Compound  Symmetry  System  Method  Remark  Result
MgZnYSi2  Pmmm  -  optB88-vdW  doubtful: the cell and its end members may not have kept one structure  alloy formation enthalpy from the P4/mmm parent compounds Mg<sub>2</sub>YSi<sub>2</sub> and Zn<sub>2</sub>YSi<sub>2</sub> -23.44 meV atom⁻¹
niobium vanadium selenide (NbV<sub>3</sub>Se<sub>10</sub>)  No. 1  -  GGA-PBEsol  -  average volume per atom 20.3 Å^3/atom
Lu4C2SbAs  P-6m2  -  HSE  -  electronic density of states near the Fermi level (within about 0.2 eV) 0.215 states/eV per atom
Sr<sub>4</sub>OSe<sub>3</sub>  No. 47  -  GGA-PBEsol  doubtful  m<sub>e</sub>* 0.45 m_e
intermetallic Ti<sub>2</sub>PtPdGa<sub>2</sub>  No. 187  pressure: 12 GPa  N12  without LO-TO splitting  ω<sub>max</sub>(Γ) 302 cm-1
YSc3P4  Pm-3m  -  vdW-DF3-opt1  -  average volume per atom 19.3 Å^3/atom
Sr2ZrPbO6  P21/c  -  GGA-PBEsol  -  calculated energy band gap 2.32 eV
Ca2Ni3Sn  R-3m  -  optB88-vdW  doubtful: it includes the strain energy of another functional's geometry  formation energy per atom -0.37 eV per atom
lanthanum molybdenum nitride (LaMoN<sub>3</sub>)  No. 26  -  r²SCAN  -  average volume per atom 13.4 Å^3/atom
intermetallic Hf<sub>2</sub>RuAu  No. 225  -  SevenNet-l3i5 (machine-learned potential)  -  lowest optical phonon frequency at Γ (imaginary shown as negative) -58.77 cm-1
rubidium potassium lithium selenide (RbKLi<sub>2</sub>Se<sub>2</sub>)  No. 99  -  r²SCAN+D3(BJ)  doubtful: it includes the strain energy of another functional's geometry  formation energy per atom -1.42 eV per atom
molybdenum tantalum niobium carbide (MoTa<sub>4</sub>NbC<sub>6</sub>)  No. 156  -  rSCAN  -  formation energy per atom -0.60 eV per atom
gallium aluminum nitride (GaAl<sub>2</sub>N<sub>3</sub>)  No. 119  uniaxial strain ∥ [001]: -3%  GGA-PBEsol  -  static dielectric constant κ 9.0
lithium bismuth telluride (LiBiTe<sub>2</sub>)  No. 166  -  DFT-LDA  doubtful: it includes the strain energy of another functional's geometry  formation energy per atom -0.51 eV per atom
Mg2Cd2HgTe5  R3m  -2.4% biaxial strain in the (0001) plane  HSE  -  average volume per atom 33.7 Å^3/atom
sodium mercury phosphide (Na<sub>4</sub>HgP<sub>2</sub>)  No. 166  -  GW (G0W0 from r²SCAN)  -  calculated minimum vertical band gap 2.227 eV
Cd<sub>4</sub>TeO<sub>3</sub>  No. 215  -  r²SCAN  -  highest Γ-point phonon frequency of the simulation cell 384.2 cm-1; alloy formation enthalpy from the F-43m parent compounds CdTe and CdO 156.1 meV atom⁻¹
tin zinc selenide (SnZnSe<sub>2</sub>)  No. 8  -  HSE  -  calculated minimum vertical band gap 2.071 eV
Au<sub>2</sub>SbCuIn<sub>2</sub>  No. 115  -  GGA-PBEsol  -  electronic density of states near the Fermi level (within about 0.2 eV) 0.322 states/eV per atom
intermetallic CdLa<sub>2</sub>  No. 63  -  PET-MAD-S 1.6 (machine-learned potential)  doubtful: it relaxed to a cell whose proportions differ from the given one's by over 8%; without LO-TO splitting  ω<sub>max</sub>(Γ) 105 cm-1
intermetallic MnPd<sub>2</sub>Pb  No. 225  -  r²SCAN  -  net magnetic moment μ 1.12 μB/atom
AgNTi2Zr  No. 123  -  HSE  -  lowest optical phonon frequency at Γ (imaginary shown as negative) 119.4 cm-1
SnSi<sub>3</sub>CGe<sub>3</sub>  No. 38  -  mBEEF  -  average volume per atom 18.5 Å^3/atom
YInS3  Pnma  -  r²SCAN+D3(BJ)-ATM  -  formation energy per atom -1.64 eV per atom